Q: What does hybrid DFT (HSE06) give for Ba<sub>2</sub>CeS<sub>4</sub> (space group Pbam)?
A: The theoretical band-gap energy is 2.33 eV.

Q: What does r2SCAN+rVV10 give for Br1 Cs4 H1 Te1 (space group I4mm, No. 107)?
A: The V<sub>zz</sub>(H) is -0.049 ×10²¹ V/m², the EFG asymmetry (H) is 0.00, the modulus of the hydrogen nuclear quadrupole coupling e²Qq/h is 0.0034 MHz, the H NQR frequency ν<sub>NQR</sub> (highest line) is 0.0025 MHz, the V<sub>zz</sub>(Te) is -2.11 ×10²¹ V/m² and the EFG asymmetry (Te) is 0.00.

Q: What does DFT (r2SCAN) give for Sm<sub>3</sub>Ga (space group Pm-3m)?
A: The V<sub>zz</sub>(Ga) is 0.00 ×10²¹ V/m².

Task: estimate the DFT (r2SCAN) result for Cu3MnSe2S2 (space group C2).
Answer: elastic stiffness C11 91.1 GPa, elastic stiffness C12 65.8 GPa, elastic stiffness C13 57.4 GPa, elastic stiffness C22 83.7 GPa, elastic stiffness C23 65.5 GPa and elastic stiffness C33 94.1 GPa